Computed values

Formula; Space group; Functional; E_onset (direct absorption, α = 1/μm) [eV]; Calculated E_onset − E_g [eV]; E_onset (direct absorption, α = 10/μm) [eV]; Direct optical absorption coefficient α at λ = 589 nm [per μm]; Maximum theoretical PV efficiency for a 0.5-micrometer-thick absorber (direct absorption only) [%]
Bi2ZnF8; C2/m; r2SCAN shifted to the HSE06 gap with spin–orbit coupling; 5.46; 0.15; 5.63; 0.00; 0.0
CoSiF6·6H2O; P-1; r2SCAN+U+rVV10 shifted to the HSE06 gap; 6.90; 1.79; 8.26; 0.00; 0.0
AgAlGeO4; I-4; r2SCAN shifted to the HSE06 gap; 4.19; 0.72; 6.08; 0.00; 0.0
YbBO3; R-3c; r2SCAN shifted to the HSE06 gap; 4.53; 0.01; 4.69; 0.00; 0.0
C21H15BiO6; R3; r2SCAN+rVV10 shifted to the HSE06 gap; 4.39; 0.01; 4.41; 0.00; 0.0
CaLaGa3S7; P21; r2SCAN shifted to the HSE06 gap; 3.77; 0.44; 4.14; 0.00; 0.8
C2H8N10O2; P21/c; r2SCAN+rVV10 shifted to the HSE06 gap; 4.58; 0.29; 4.58; 0.00; 0.0
RbBePO4; Pna21; r2SCAN shifted to the HSE06 gap; 8.39; 1.32; 9.08; 0.00; 0.0
C6H6BBrO2; P-1; r2SCAN+rVV10 shifted to the HSE06 gap; 4.70; 0.16; 4.77; 0.00; 0.0
C15H19AgBrN3O; P-1; r2SCAN+rVV10 shifted to the HSE06 gap; 4.20; 0.39; 5.45; 0.00; 0.1
C15H15NO3; P21; r2SCAN+rVV10 shifted to the HSE06 gap; 5.14; 0.03; 5.80; 0.00; 0.0
Am(BF4)2; C2/m; r2SCAN shifted to the HSE06 gap; 3.87; 0.53; 5.09; 0.00; 0.5
Ag2HfF8; P-3m1; r2SCAN shifted to the HSE06 gap; 2.78; 0.03; 2.79; 0.00; 7.3
PaTiO4Cl; C2/m; r2SCAN shifted to the HSE06 gap; 4.29; 0.29; 4.45; 0.00; 0.0
Sr(SeH)I; P63mc; r2SCAN+rVV10 shifted to the HSE06 gap; 4.65; 0.28; 5.35; 0.00; 0.0
Fr3H2I; P-3m1; r2SCAN+rVV10 shifted to the HSE06 gap; 3.42; 0.16; 3.91; 0.00; 1.7
ordered Cs0.5K0.5B4O6F; P321; r2SCAN shifted to the HSE06 gap; 8.88; 0.77; 9.18; 0.00; 0.0
C32H28N6NiO4; P-1; r2SCAN+rVV10 shifted to the HSE06 gap; 4.53; 0.54; 4.99; 0.00; 0.0
C12H14N8S2; C2/c; r2SCAN+rVV10 shifted to the HSE06 gap; 4.76; 0.02; 4.96; 0.00; 0.0
Bi2ScO4Cl; P4/mmm; r2SCAN shifted to the HSE06 gap; 3.02; 0.36; 4.63; 0.00; 3.7
KCdIrCl6; P312; r2SCAN+rVV10 shifted to the HSE06 gap; 3.92; 0.15; 5.49; 0.00; 0.1
ZnMnSi4O10; P4/ncc; r2SCAN+U shifted to the HSE06 gap; 5.66; 1.39; 7.30; 0.00; 0.0
Zn3B7O13F boracite; -; r2SCAN shifted to the HSE06 gap; 6.93; 0.56; 7.47; 0.00; 0.0
C15H17AgN2O2S; P-1; r2SCAN+rVV10 shifted to the HSE06 gap; 4.11; 0.12; 4.68; 0.00; 0.0